First-principles data

Within r2SCAN + Landauer transport, Ti at the Σ3(110) twist GB in bcc Mo (substituting for Mo, 4.75 solute atoms per nm²) (remark: this method missed its lab check on pure metals' clean boundaries; the solute hardly binds there; the solute's site lies off the boundary plane; the solute changed the boundary's structure; may not be converged) is found to have a specific resistance added to the clean boundary's of 0.253 fΩ m², a specific resistance of 1.01 fΩ m², a mean electron reflection probability of 54.0 % and a Landauer conductance per area of 0.5325 ×10¹⁵ S/m².